First-principles data

iridium monosilicide (IrSi) (space group Pnma), interstitial S diffusion, on the way S takes a site of Si and pushes that atom out / RPBE on rescaled r2SCAN geometries (remark: not checked against measurements) / migration barrier for diffusion in three dimensions (without zero-point energy): 1.68 eV / migration barrier for diffusion in three dimensions (with zero-point energy from r2SCAN): 1.64 eV